[SevenNet-0 (machine-learned potential)] KRuO3 [P4/mmm]: V/N = 12 A^3/atom
[rVV10] SnGeSb2S5 [R3m]: K0 = 37 GPa
[SCAN+rVV10] Sr2CuO4 [I4/mmm], at 16 GPa: V/N = 12 A^3/atom
[PET-OMat-S (machine-learned potential)] Ta2RhPd [P4/mmm]: V/N = 16 A^3/atom